1. Cd2CoNpO6 in P21/c: r²SCAN+U shifted to the HSE06 gap refractive index at 589 nm (at 61° from c) 2.40, refractive index at 589 nm (at 26° from a) 2.45, refractive index at 589 nm (along b) 2.45
2. SrIrF5 in C2/c, no. 15: r²SCAN field gradient Vzz (Sr) -3.39 ×10²¹ V/m², field gradient's asymmetry (Sr) 0.29, quadrupole coupling size (Sr) 25.0 MHz, highest NQR line (Sr) 4.14 MHz
3. Rb2NaAcBr6 in P2_1/c, no. 14: r²SCAN+rVV10 mean Bader basin volume (Rb) 29.4 Å³, mean Bader basin volume (Na) 9.5 Å³, mean Bader basin volume (Ac) 25.2 Å³, mean Bader basin volume (Br) 44.8 Å³
4. HfSnS4 in C2/m: r²SCAN+rVV10 mean Bader charge (Hf) 2.27 e, mean Bader charge (Sn) 1.70 e, mean Bader charge (S) -0.99 e